DFT results

Within rev-vdW-DF2//r2SCAN+rVV10, the reaction O-H* + ZnEt2 → O-ZnEt* + C2H6 (ZnEt2 = diethylzinc) at a full inhibitor layer of (dimethylamino)trimethylsilane (bound by SiMe3(NMe2) + H* → SiC3H9* + C2H7N; 2.5 per nm²), less one molecule per cell, on OH-terminated amorphous HfO<sub>2</sub> (6.7 OH nm⁻²) (simulation cell cross-section 1.19 nm²) (remark: not checked against measurements; one patch of a glass that a learned potential made) is found to have an apparent barrier (transition state vs. separated reactants) of -0.41 eV, an energy barrier with respect to the adsorbed state of 0.31 eV, a transition-state destabilization by the inhibitor (positive if raised), inhibited minus uninhibited surface at their respective best sites of -0.23 eV, an E(adsorbed products) − E(separated reactants) of -1.87 eV and a ΔE, separated reactants → separated products of -1.57 eV. The reaction Hf(NMe2)4 → C8H23HfN4* + H* (by C-H scission; Hf(NMe2)4 = tetrakis(dimethylamido)hafnium) at a full inhibitor layer of 1-hexene (bound by BuCHCH2 → C6H11* + ½ H2; 3.4 per nm²) on clean (110) facet of W (simulation cell cross-section 1.48 nm²) was studied in optB88-vdW//r2SCAN+rVV10 (remark: not checked against measurements; the inhibitors move aside, over an unknown barrier), where its apparent barrier (transition state vs. separated reactants) equals 0.54 eV, its energy barrier with respect to the adsorbed state equals 1.68 eV, its transition-state destabilization by the inhibitor (positive if raised), inhibited minus uninhibited surface at their respective best sites equals 3.46 eV and its E(adsorbed products) − E(separated reactants) equals -0.33 eV. Within r2SCAN+rVV10, the reaction MoO2Cl2 → MoOCl2* + O* at a full inhibitor layer of butylphosphonic acid (bound by BuPO3H2 → PC4H10O3* + ½ H2; 5.7 per nm²) on bare Ru(0001) (1.57 nm² cell) (remark: not checked against measurements; a higher saddle may lie on the way; an inhibitor lifts off the surface, over an unknown barrier; includes a rearrangement of the surface; other bonds change too; the inhibitors move aside, over an unknown barrier; the reference layer relaxed to a lower form; the top may be a constrained point on the way into the layer) is found to have an apparent barrier (transition state vs. separated reactants) of 1.60 eV and a transition-state destabilization by the inhibitor (positive if raised), inhibited minus uninhibited surface at their respective best sites of 4.66 eV. The reaction [C4H9S]* + Ru(acac)2(CO)2 → acac* + [C4H9S]Ru(acac)(CO)2 (Ru(acac)2(CO)2 = bis(acetylacetonato)dicarbonylruthenium) at a full inhibitor layer of butanethiol (bound by BuSH → C4H9S* + ½ H2; 6.1 per nm²), less one molecule per cell, on clean (111) facet of Cu (simulation cell cross-section 1.48 nm²) was studied in rev-vdW-DF2//r2SCAN+rVV10 (remark: not checked against measurements; a lower path may exist; a surface atom is drawn up, over an unknown barrier; an inhibitor lifts off the surface, over an unknown barrier; from a constrained structure, not a true saddle), where its apparent barrier (transition state vs. separated reactants) equals 3.78 eV and its energy barrier with respect to the adsorbed state equals 4.57 eV. The reaction [C4H4N]* + Mo(CO)6 → [C4H4N]Mo(CO)5* + CO at a full inhibitor layer of pyrrole (bound by pyrrole → C4H4N* + ½ H2; 3.9 per nm²) on bare TiN(100) (1.78 nm² cell) was studied in r2SCAN+rVV10 (remark: not checked against measurements; an unconfirmed saddle), where its apparent barrier (transition state vs. separated reactants) equals 0.60 eV and its energy barrier with respect to the adsorbed state equals 1.27 eV. The reaction O-H* + CoCp(CO)2 → O-Co(CO)2* + CpH (CoCp(CO)2 = dicarbonyl(cyclopentadienyl)cobalt) at a full inhibitor layer of acetic acid (bound by AcOH + OH* → C2H3O2* + H2O; 0.7 per nm²) on SiOCH model surface of methylated a-SiO<sub>2</sub> (2.8 Si-CH<sub>3</sub>/nm², 1.4 OH/nm²) (simulation cell cross-section 1.45 nm²) was studied in r2SCAN+rVV10 (remark: not checked against measurements; one patch of a glass that a learned potential made; the slab may have a lower form), where its apparent barrier (transition state vs. separated reactants) equals 1.88 eV, its energy barrier with respect to the adsorbed state equals 2.61 eV, its transition-state destabilization by the inhibitor (positive if raised), inhibited minus uninhibited surface at their respective best sites equals 0.76 eV, its E(adsorbed products) − E(separated reactants) equals 1.07 eV and its ΔE, separated reactants → separated products equals 2.20 eV. The reaction MoOF3* + H2 → MoHOF2* + HF on model native oxide of Mo (amorphous MoO<sub>3</sub>, 4.1 OH per nm²) bearing O-MoOF<sub>3</sub>* from O-H* + MoOF<sub>4</sub> → O-MoOF<sub>3</sub>* + HF (simulation cell cross-section 1.46 nm²) was studied in ωB97M-V//r2SCAN+rVV10 (remark: not checked against measurements; from a constrained structure, not a true saddle; one patch of a glass that a learned potential made; the precursor's own reaction is doubtful), where its apparent barrier (transition state vs. separated reactants) equals 1.46 eV. The reaction HfCl4 → HfCl3* + Cl* at a full inhibitor layer of aniline (bound by aniline → C6H6N* + H*; 2.7 per nm²), less one molecule per cell, on bare a-Al<sub>2</sub>O<sub>3</sub> (simulation cell cross-section 1.11 nm²) was studied in optB88-vdW//r2SCAN+rVV10 (remark: not checked against measurements; one patch of a glass that a learned potential made), where its apparent barrier (transition state vs. separated reactants) equals -0.88 eV, its energy barrier with respect to the adsorbed state equals 0.98 eV, its transition-state destabilization by the inhibitor (positive if raised), inhibited minus uninhibited surface at their respective best sites equals 1.55 eV and its E(adsorbed products) − E(separated reactants) equals -1.68 eV.